DFT results

GeSc2Se2Te2 (space group I-4m2), under uniaxial strain of +2% in the [100] direction / PET-OMAD-S (machine-learned potential) / ΔE vs. the undeformed cell 4.004 meV/atom / uniaxial tensile stress (negative in compression) 2.413 GPa